DFT results

LiAgGa2Se3Te (space group P1), fixed LiAgAl2Se3Te cell; DFT-PBEsol (remark: doubtful); average electronic part of the relative permittivity 8.113; mean long-wavelength refractive index 2.848
GaAlSe3 (space group Cc); DFT-r2SCAN; average electronic part of the relative permittivity 6.008; mean long-wavelength refractive index 2.451